Simulation summary

crystal; case; method; remark; log10 of the first-order rate constant for reaction of the adsorbed species, in s⁻¹, at 250 °C
OH-terminated amorphous HfO2 (6.7 OH nm⁻²); reaction O-H* + Mo(NtBu)2(NMe2)2 → O-Mo(NtBu)(NHtBu)(NMe2)2* (Mo(NtBu)2(NMe2)2 = bis(tert-butylimido)bis(dimethylamido)molybdenum), 2.39 nm² cell, gas at 10 Pa; transition-state theory on ωB97M-V//r²SCAN+rVV10; "r2SCAN+rVV10 missed its lab check on sticking probabilities; one patch of a glass that a learned potential made; with estimated vibrations"; 7.5
pristine W(110); "reaction Hf(NEtMe)4 → Hf(NEtMe)3* + NEtMe* (Hf(NEtMe)4 = tetrakis(ethylmethylamido)hafnium) at a full inhibitor layer of butanethiol (bound by BuSH → C4H9S* + ½ H2; 6.1 per nm²), 1.48 nm² cell, gas at 10 Pa"; transition-state theory on optB88-vdW//r²SCAN+rVV10; "not checked against measurements; a surface atom is drawn up, over an unknown barrier; from a constrained structure, not a true saddle; with estimated vibrations"; -90.7
OH-terminated amorphous SiO2 (4.1 OH nm⁻²); "reaction O-H* + CoCp(CO)2 → O-Co(CO)2* + CpH (CoCp(CO)2 = dicarbonyl(cyclopentadienyl)cobalt) at a full inhibitor layer of bis(dimethylamino)dimethylsilane (bound by SiMe2(NMe2)2 + H* → SiC4H12N* + C2H7N; 2.1 per nm²), 1.45 nm² cell, gas at 10 Pa"; transition-state theory on rev-vdW-DF2//r²SCAN+rVV10; "not checked against measurements; one patch of a glass that a learned potential made; the slab has a lower form; with estimated vibrations"; -8.6